DFT results

formula; symmetry; theory; V/N [Å³/atom]
trigonal Ti9Mn3CN2; #164; hybrid DFT (HSE06); 14.2
cubic Ag3Ga; #221; DFT (PBEsol); 16.4